First-principles data

Crystal	Symmetry	System	experiment	Theory	Remark	Result
Sn2PtS3Se3	No. 156	1.5 GPa	-	LDA	doubtful: the gap is so narrow that the bands may be crossed or inverted	theoretical lowest direct band-gap energy E_dir 1.109 eV
Ti5In2	C2/m	-	-	r2SCAN	-	shortest bond length from Ti to its first coordination sphere 2.824 angstrom; distance from Ti to its farthest first-shell neighbor 3.218 angstrom
Rh3Ni3Ag2Al8	No. 123	-	-	PBEsol	-	heat of formation -0.6 eV/atom
GeGa2Te4	No. 166	-	-	HSE06	-	theoretical VBM–CBM gap 0.0 eV
Cu2HgSc2S5	No. 8	-	-	MACE-MPA-0 (machine-learned potential)	without LO-TO splitting	highest Γ-point phonon frequency 350 cm-1
SrCuSb	P4/nmm	-	-	r2SCAN	-	cell volume per atom 26 A^3/atom
Sc3VN4	No. 13	-	-	optPBE-vdW	-	net magnetization 0.0 μB/atom
GaAl3N2As2	Cm	-0.5% biaxial strain in the (010) plane	-	PET-MAD-S 1.6 (machine-learned potential)	-	cell volume per atom 16 A^3/atom
LiMgPdPb	No. 216	-	-	RPA@r²SCAN	doubtful: it includes the strain energy of another functional's geometry	heat of formation -0.5 eV/atom
ordered Zr0.5Ti0.5O2	No. 12	-	ZrTiO4 (Pbcn): formation enthalpy -2024.1 kJ/mol (298 K)	PBEsol	-	heat of formation -3.3 eV/atom
WCo7	Fm-3m	-	-	LDA	-	average DOS within approximately ±0.2 eV of the Fermi level 1.272 states/eV per atom; spin polarization near EF -20.53 %; isotropic shear modulus μ (Hill approximation) 130.6 GPa; E_VRH 338.0 GPa; C11 367.0 GPa; C12 226.8 GPa
BaSrCaPbSe4	P1	-	-	r2SCAN	-	electron effective mass m* 0.46 mₑ
carbon disulfide (CS2)	No. 205	-	-	r²SCAN+rVV10	-	C44 4.38 GPa; Hill-averaged Poisson ratio 0.295
CdVO3	I4/mcm	-	-	optPBE-vdW	-	theoretical VBM–CBM gap 0.0 eV
SrPtTeO6	No. 149	-	-	SevenNet-l3i5 (machine-learned potential)	-	cell volume per atom 15 A^3/atom
Rh3Mg2In	P4/mmm	-	-	SevenNet-0 (machine-learned potential)	-	isotropic shear modulus μ (Hill approximation) 47.34 GPa; E_VRH 127.7 GPa; C11 178.1 GPa; C12 122.9 GPa; C13 120.9 GPa; C33 178.7 GPa
Cd4SnTe5	I4/mmm	-	-	HSE06	-	average DOS within approximately ±0.2 eV of the Fermi level 0.172 states/eV per atom
SnGe3O8	C2/m	+2% uniaxial strain along [100]	-	r2SCAN	-	electron effective mass m* 0.24 mₑ
ordered Hf0.75Zr0.25P	No. 156	-	-	PET-OMAD-S (machine-learned potential)	-	heat of formation -1.4 eV/atom
Ca4Mn3Zn	Pmm2	at 4.5 GPa	-	BEEF-vdW	-	net magnetization 1.3 μB/atom
Pb3P4	No. 215	-	-	r2SCAN	-	isotropic shear modulus μ (Hill approximation) 20.59 GPa; E_VRH 51.68 GPa; C11 54.18 GPa; C12 25.62 GPa; C44 26.32 GPa
CrMoN2	No. 8	cell parameters taken from CrNbN2	-	PBEsol	-	net magnetization 0.0 μB/atom
Rb3TcO4	No. 121	-	-	PBEsol	-	theoretical lowest direct band-gap energy E_dir 1.298 eV
FeMnCo2Pd8	P-31m	-	-	HSE06	doubtful: it includes the strain energy of another functional's geometry	heat of formation -0.3 eV/atom
In5AlP6	No. 6	-	-	mBJ	-	theoretical VBM–CBM gap 1.8 eV
Mn3Ir4	No. 139	-	-	r2SCAN	doubtful: it includes the strain energy of another functional's geometry	heat of formation 0.0 eV/atom
TiFe2Si3	No. 65	-	-	HSE12s	-	average DOS within approximately ±0.2 eV of the Fermi level 0.375 states/eV per atom
ordered Cd0.5Hg0.5Se	No. 160	-	-	r2SCAN	-	isotropic shear modulus μ (Hill approximation) 14.30 GPa; E_VRH 39.24 GPa; C11 75.47 GPa; C12 41.70 GPa; C13 36.64 GPa; C33 79.47 GPa
NaLi2AcP2	No. 164	-	-	HSE06	-	cell volume per atom 20 A^3/atom
ordered In0.5Ga0.5Sb	No. 166	-	-	PBEsol+D3	doubtful: it includes the strain energy of another functional's geometry	heat of formation 0.0 eV/atom
Cu2MgSnS2Se2	No. 5	-	-	M06-HF	-	theoretical lowest direct band-gap energy E_dir 6.565 eV
Ge5Si10C	No. 156	-	-	SCAN	-	average DOS within approximately ±0.4 eV of the Fermi level 0.057 states/eV per atom